{"compound": "a 3-atom Ru cluster on bare cubic TaN(100), distorted", "system": "unreacted with the surface", "method": "PBEsol", "remark": "the same calculation in r2SCAN+rVV10 missed its lab check; a soft, vacancy-free slab, unlike the real crystal", "energy of the heaped or upright form less the flat-lying form [eV]": 1.35}
{"compound": "a 6-atom Ta cluster on monolayer MoS2", "system": "unreacted with the surface", "method": "PBEsol", "remark": "the same calculation in r2SCAN+rVV10 missed its lab check; rests on an intact structure that is metastable against reacting with the surface", "energy of the heaped or upright form less the flat-lying form [eV]": -2.41}
{"compound": "6-atom Cu cluster on bare Ti-terminated TiN(111)", "system": "unreacted adsorbed state", "method": "PBEsol", "remark": "the same calculation in r2SCAN+rVV10 missed its lab check; a larger cell may hold a lower, longer shape; the slab's magnetism may be an artefact", "energy of the heaped or upright form less the flat-lying form [eV]": 1.27}
{"compound": "Sn_4 on β-Mo₂N-structured tetragonal W₂N(001), bare surface", "system": "unreacted adsorbed state", "method": "RPBE", "remark": "the same calculation in r2SCAN+rVV10 missed its lab check; the surface is metastable, as it has a lower form", "energy of the heaped or upright form less the flat-lying form [eV]": 0.96}